Simulation summary

The reaction Si-C + HF → Si-F + H-C of one molecule with one Si-C bond in hybrid organosilica glass (SiCOH) with CH2 substituted for one in four bridging oxygens (simulation cell Si32C16O48H32) (one typical bond, r = 1.86 Å, θ(Si–C–X) = 107°/110°/115°, nearest neighbors of attacked Si: 2 O and 2 C, of leaving C: 2 H and 2 Si) was studied in transition-state theory on r2SCAN+rVV10 (remark: not checked against measurements; the glass is a bond-switching model; no tunnelling or back reaction), where its log10 of the prefactor in s⁻¹ (including the zero-point term, 25 °C) equals 13.6, its log10 of the rate constant in s⁻¹ (once the molecule is beside the bond, 400 °C) equals -2.4, its log10 of the rate per bond in s⁻¹ (in equilibrium with the gas at 1 bar, 400 °C) equals -5.6, its log10 of the prefactor in s⁻¹ (including the zero-point term, 400 °C) equals 12.8, its log10 of the rate constant in s⁻¹ (once the molecule is beside the bond, 900 °C) equals 3.8 and its log10 of the rate per bond in s⁻¹ (in equilibrium with the gas at 1 bar, 900 °C) equals -0.8. A Cl atom (bonded to Si of the surface) of reacted BCl3 (split into CH3BCl2 (with CH3 from the slab, with no bond to the surface) and Cl (on Si)) on α-cristobalite SiO2(101) with 2.4 OSiMe3 and 2.4 OH per nm² (coverage 0.61 per nm²) was studied in r2SCAN+rVV10 (remark: one of several forms of this termination; other products may be lower), where its bond length Cl-Si (to the surface) equals 2.08 Å and its height above the adsorbate-free surface's top heavy atom equals -0.7 Å. Within DFT (PBEsol), Cu on Al's site paired with one Al vacancy in Cu2Al3 [P-3m1] (remark: not checked against measurements; its lowest form is Cu vacancy plus 2 × Cu on Al's site) is found to have a binding energy (positive if they attract) (Cu vacancy and 2 × Cu on Al's site) of 0.37 eV. Within ωB97M-V//r2SCAN+rVV10, trimethoxy(phenyl)silane adsorbed on a-Al2O3 with a surface OH coverage of 7.2 per nm² (lateral cell area: 2.22 nm²) (remark: not checked against measurements; one patch of a glass that a learned potential made; the slab has a lower form) is found to have a molecular adsorption energy (negative if bound) of -1.79 eV. Within rev-vdW-DF2, the CN adsorbate on Mo(321) (remark: this method missed its lab check) is found to have a formation energy (against CH4(g), NH3(g) and H2(g)) of 0.36 eV. cleavage of free NbO2Br⁺ into NbOBr and O with the charge retained on the O fragment was studied in ωB97M-V//ωB97X-D3(BJ) (remark: not checked against measurements), where its dissociation energy at 0 K equals 9.69 eV. Within r2SCAN+rVV10, a shorted capacitor of wurtzite Al0.67Sc0.33N (0001) on Pt(111) and under Ti-ended TiN(111) (8 cation planes thick, ordered alloy with zigzag chains of the rarer cation, fcc Pt and rock-salt TiN strained to fit the film, abrupt single-domain model, polarized toward the top interface, planes counted from the interface that the polarization points away from) (remark: not checked against measurements; the top electrode is strained by up to 5.6%) is found to have a density of states at the Fermi level in cation plane 7 of 0.010 per eV per cation and a density of states at the Fermi level in cation plane 8 of 0.039 per eV per cation. The reaction O-H* + O-Ti(OiPr)3* → (O)2Ti(OiPr)2* + iPrOH (later ligand exchange; following O-H* + Ti(OiPr)4 → O-Ti(OiPr)3* + iPrOH; the grafted Ti is bonded to one O and one OH of the surface) on hydroxylated anatase-phase TiO2 (001), terminal OH site density 4.7 per nm² (1.28 nm² slab cell) was studied in HSE06-D3(BJ)//r2SCAN+rVV10 (remark: not checked against measurements), where its reaction energy (to the separated products) equals 1.45 eV, its reaction energy (to the separated products, at the best site found) equals 0.56 eV, its reaction energy (to the adsorbed products, before desorption) equals 0.09 eV and its desorption energy of the gaseous product equals 1.36 eV. The (Au_{Si}–O_{i}) defect complex in elemental silicon (charge +1, Cs symmetry, local vibrational mode: the highest of 2, an asymmetric Si-O-Si stretch) was studied in DFT (r2SCAN), where its isotope shift of the harmonic wavenumber (¹⁸O in place of ¹⁶O at the defect's O) equals -48.8 cm-1. Within ωB97X-D3(BJ), the gas-phase reaction CoCp(CO)2 + Si(CH3)(OSiH3)3 → Co(CH3)(CO)2 + Si(OSiH3)3(cyclo[CHCHCHCHCH]) (second reactant: a molecular model of a methyl; surface modeled: a low-k organosilicate) is found to have a reaction entropy at 298 K and 1 bar of 43.7 J/(mol K) and a zero-point contribution to the reaction enthalpy of -13.6 kJ/mol. the Al⁺ + Br⁻ ion-pair channel in gas-phase electron–AlBr collisions was studied in r2SCAN-D4//ωB97X-D3(BJ) (remark: not checked against measurements), where its thermochemical threshold energy at 0 K equals 7.33 eV. Within r2SCAN-D4//ωB97X-D3(BJ), gaseous Zr(SH) (name: (sulfanyl)zirconium) (remark: not checked against measurements; a ground state's spin is unsure; the neutral has a lower form) is found to have a vertical ionization energy of 6.58 eV, an adiabatic ionization energy of 6.47 eV, a vertical electron affinity of 0.81 eV and an adiabatic electron affinity (the anion is rearranged) of 2.55 eV.